## K$_{3}$CoF$_{6}$ (space group No. 2)
r2SCAN+U results
first-stage gravimetric F$_{2}$ release capacity: 6.5 %

## KMgNiF$_{7}$ (space group No. 74)
DFT-r2SCAN results
first-stage gravimetric F$_{2}$ release capacity: 3.7 %

## KNiF$_{5}$ (space group No. 15)
DFT-r2SCAN results
first-stage gravimetric F$_{2}$ release capacity: 4.9 %

## CaAg2ZrF8 (space group I-4)
DFT-r2SCAN results
first-stage gravimetric F$_{2}$ release capacity: 2.3 %

## K$_{2}$CrF$_{6}$ (space group No. 139)
r2SCAN+rVV10 results
first-stage gravimetric F$_{2}$ release capacity: 7.8 %

## Li$_{2}$RhF$_{7}$ (space group No. 84)
DFT-r2SCAN results
first-stage gravimetric F$_{2}$ release capacity: 7.6 %